* AuGa (001) in No. 62, film thickness 6.5 Å: optB88-vdW (remark: doubtful: it includes the strain energy of another functional's geometry) surface energy σ 0.85 J/m2
* PdCu5 in No. 12: DFT (PBE) lattice parameter along the a axis 13.31 Å, cell length b 2.672 Å, cell length c 4.457 Å, mass per unit volume 9.349 g/cm³, mean nearest-neighbour (NN) spacing 2.554 Å, conventional-cell β 108.2 deg
* ordered Hf0.5Zr0.5N in No. 164, Ta_Hf defect (site 1 of 2), Ta doping level: 16.7%: rSCAN N(E) within ~0.4 eV of E_F 0.320 states/eV per atom
* YNbO4 in No. 4, Hf_Y defect, substitution level 1/4: DFT (PBEsol) lattice parameter along the a axis 5.134 Å, cell length b 5.191 Å, cell length c 5.245 Å, avg. dopant–NN distance (7 neighbors) 2.156 Å, volume change per atom -2.095 %
* MnFe2 (10-10) in No. 164, film thickness 13.6 Å: DFT (PBEsol) mean nearest-neighbour (NN) spacing 2.358 Å, slab thickness d between the centres of the outermost atoms 12.52 Å, shortest interatomic distance d_min 2.250 Å
* W3Mo2 in I4/mmm: DFT (PBE) N(E) within ~0.2 eV of E_F 0.499 states/eV per atom
* Hf2Zr2Te4SSe3, sheet: r2SCAN meta-GGA work function φ 5.04 eV
* Sb2OTe2 in C2/m, neutral O vacancy, 30-atom cell, from the pure elements: PBE+D3 formation enthalpy 2.98 eV
* MnFeSe2 in No. 115: DFT (PBE) calculated bandgap 0.00 eV
* NbMo2 in Fmmm, (100) surface, 4.8 Å film: PET-MAD-S 1.6 (machine-learned potential) surface energy σ 3.12 J/m2
* TlPbI3 in No. 63, v_I[0] defect (site 2 of 2), 30-atom supercell: r2SCAN meta-GGA mean outward displacement of first-shell atoms from the defect site -0.112 Å, displacement d_max of the most displaced host atom 0.364 Å
* wurtzite InN in P63mc, (10-10) surface, 9.3 Å film: r2SCAN meta-GGA mean nearest-neighbour (NN) spacing 2.099 Å, slab thickness d between the centres of the outermost atoms 7.182 Å, shortest interatomic distance d_min 2.045 Å